Calculations on an H atom (of a hydroxyl; nearest O at 1.014 and 1.64 Å; its O has Ga at 1.92 Å (which has 4 O), Ga at 2.12 Å (5 O), Zn at 2.28 Å (5 O)) at interstitial H (charge -1; as a hydroxyl; nearest metals Ga at 2.5 Å, Ga at 2.6 Å, Zn at 2.6 Å, In at 2.7 Å and Ga at 2.8 Å) in a-InGaZnO4 (cooling rate 270 K/ps) with LAK on r2SCAN geometries (remark: such values missed their lab check, which had only other elements; a learned potential made the glass; it may ionize in a larger cell; metals trap two of the electrons, and in HSE06 such forms are almost never as stable as charge +1; includes a lasting rearrangement of the glass) yield a ²H NMR quadrupolar coupling parameter C_Q of 0.161 MHz and a quadrupolar asymmetry parameter ηQ of 0.09.